## rhombohedral NaAgTl<sub>2</sub>F<sub>6</sub> (R3), O at the F position (2-fold site), 1 of 18 replaced
DFT-r2SCAN results
cell spin magnetic moment: 1 Bohr magnetons
largest local magnetic moment (spin contribution): 0.479 Bohr magnetons

## MnWO4 (Cmcm), neutral Mn interstitial, 36-atom cell
DFT-PBEsol results
remark: not the ground state
cell spin magnetic moment: 33 Bohr magnetons
largest local magnetic moment (spin contribution): 4.130 Bohr magnetons

## monoclinic Ag<sub>2</sub>In<sub>2</sub>SiSe<sub>6</sub> (Cc), Pb at the In position (site 1 of 2), 1 of 8 replaced
DFT-PBEsol results
remark: doubtful: the moment doesn't fit the electron count, so bands are partly filled on this k-mesh
cell spin magnetic moment: 0.875 Bohr magnetons
largest local magnetic moment (spin contribution): 0.127 Bohr magnetons

## β-tellurium trioxide, Mn at the Te position, 12.5% Mn-doped
r²SCAN+rVV10 results
cell spin magnetic moment: 1 Bohr magnetons
largest local magnetic moment (spin contribution): 2.054 Bohr magnetons

## tetragonal AlBN<sub>2</sub> (P-4m2), neutral B vacancy, 32-atom host supercell
mBJ results
remark: doubtful: the cell, or its vacuum, may be too small for this result
cell spin magnetic moment: 1 Bohr magnetons
largest local magnetic moment (spin contribution): 0.389 Bohr magnetons

## tetragonal RbLiSe (P4/nmm), neutral Li vacancy, 24-atom host supercell
DFT-PBEsol results
remark: doubtful: the moment doesn't fit the electron count, so bands are partly filled on this k-mesh
cell spin magnetic moment: 0.873 Bohr magnetons
largest local magnetic moment (spin contribution): 0.108 Bohr magnetons

## CaWO4 (C2/c), Mn substituting for W, 1 in 4
PBEsol+SOC results
cell spin magnetic moment: 0.999 Bohr magnetons
largest local magnetic moment (spin contribution): 0.786 Bohr magnetons
max. abs. orbital moment on a single atom: 0.001 Bohr magnetons

## tetragonal rubidium tetrachloromanganate(II) (I4/mmm), I at the Cl position (next to 1 Mn), 1 of 16 replaced
DFT-r2SCAN results
cell spin magnetic moment: 0.000 Bohr magnetons
largest local magnetic moment (spin contribution): 4.519 Bohr magnetons